* B2 Cs1 O6 Ta1 [R3̄m, #166], temperature: 300, mass of: Cs, mass: 39.1: Boltzmann equation in PET-MAD, on a structure that the potential relaxed and DFT didn't, with Cs's mass set to 39.1 share of the lattice thermal conductivity that is tunnelling between modes at 300 K by the Boltzmann equation in a learned potential, with one element's mass changed 22 %, share of the heat-carrying phonons' scattering that is by four-phonon collisions at 300 K by the Boltzmann equation in a learned potential, with one element's mass changed 26 %, free path beyond which half of the heat is carried at 300 K by the Boltzmann equation in a learned potential, with one element's mass changed 2.5 nm